DFT results

At the r2SCAN meta-GGA level, BaEu3Ti4O10 (space group I4/mmm) shows an average DOS within approximately ±0.4 eV of the Fermi level of 0.921 states/eV per atom, a DOS spin polarization near EF of 70.41 %, a largest local spin magnetic moment μ_spin of 6.786 μB and an E_mix (ref. Ba₂Ti₂O₅ and Eu₂Ti₂O₅, both P4/mmm) of 30.13 meV per atom.
At the DFT (PBEsol) level, a substitutional Cl impurity at the Te site (Cl_Te) in Ag₂ZnSnS₃Te (space group P1) (sublattice concentration 1/5) shows a substitution energy of -0.9 eV.
At the DFT (PBEsol) level, the UCuPO (100) surface (space group P4/nmm) (3.7 Å thick film) shows an average nearest-neighbor distance of 2.240 Å, a distance between the top and bottom atomic planes of the slab of 2.245 Å and a shortest nearest-neighbor distance of 2.213 Å.
According to r2SCAN meta-GGA, the Mg₄Ag₃Sn (112̄0) surface (space group R3̄m) (9.5 Å thick film) has an electron work function of 4.0 eV.
According to PBEsol+DMFT, Zn substituting for Ni (next to 11 Ni and 1 Si) in Ni8Si (space group I4/mmm) (1 in 24) has a largest long-lived d-shell local moment in the paramagnetic state of 0.184 μB and a highest instantaneous on-site magnetic moment of the d electrons of 1.026 μB.
At the r2SCAN+D3(BJ)-ATM level, the CrB-type niobium monoboride (100) surface (space group Cmcm) (4.9 Å thick film) shows a γ_surf of 4.2 J m⁻².
According to HSE06 hybrid DFT, the In₂Ga₂BAs₅ (112̄0) surface (space group R3m) (6.0 Å thick film) has a calculated E_gap of 0.7 eV.
According to r2SCAN meta-GGA, a neutral missing Sn atom (v_Sn) in Sr₆SiSn₂ (space group P31m) (27-atom host supercell) has an avg. 1NN radial relaxation around the defect (+ outward, − inward) of 0.065 Å and a largest host-atom relaxation distance of 0.371 Å.
At the HSE06 hybrid DFT level, the TaPd₂Cu (110) surface (space group P4/mmm) (6.0 Å thick film) (remark: doubtful: it includes the strain energy of another functional's geometry) shows a γ_surf of 1.9 J m⁻².
According to PET-OMat-S (machine-learned potential), a substitutional Se impurity at the N site (Se_N) in zinc cyanamide (space group C2) (sublattice concentration 1/16) has a substitution energy of 2.1 eV.
According to r2SCAN meta-GGA, the Hf₅NbFe₄ (110) surface (space group P4/mmm) (6.6 Å thick film) has an average nearest-neighbor distance of 2.694 Å, a distance between the top and bottom atomic planes of the slab of 4.559 Å and a shortest nearest-neighbor distance of 2.629 Å.
At the HSE06 hybrid DFT level, a substitutional Ru impurity at the Ag site (Ru_Ag) in chalcopyrite silver aluminum selenide (space group I4̄2d) (sublattice concentration 1/10) shows a substitution energy of 1.8 eV.